Calculated properties

WC gives CaSmPd2As2 in P-3m1 a computed VBM–CBM gap of 0.0 eV.
PET-MAD-S 1.6+D3(BJ) (machine-learned potential) gives C6H22Cl4N2Sn in P-1, triclinic a ΔEf of -0.4 eV atom⁻¹.
DFT-r2SCAN predicts that In3Ga2P2As3 in Imm2, orthorhombic (under biaxial strain of -2.4% in the (010) plane) has a V/N of 24 Å^3/atom.
DFT (LDA) predicts that HfSi in Cmmm has an average DOS within approximately ±0.2 eV of the Fermi level of 0.474 states/eV per atom and a ⟨vF⟩ of 4.935 10⁵ m/s.
DFT (LDA) gives Lu4P3Bi in Pm-3m, cubic a polycrystalline shear modulus in the Voigt-Reuss-Hill approximation of 62.71 GPa, a modulus of elasticity (Hill average) of 153.4 GPa, a C11 of 234.4 GPa, a C12 of 21.15 GPa, a C44 of 43.30 GPa and a Poisson's ratio νH in the Hill approximation of 0.223.
mTASK gives BaBF5 in Pmn21 (+1.5% biaxial strain in the (001) plane) a computed lowest direct bandgap of 11.38 eV.
r²SCAN+rVV10 gives Ba2CoO2Cl2 in I4/mmm a V/N of 20 Å^3/atom.
DFT (LDA) gives the tungsten arsenide WAs in Pnma, orthorhombic an average DOS within approximately ±0.2 eV of the Fermi level of 0.461 states/eV per atom.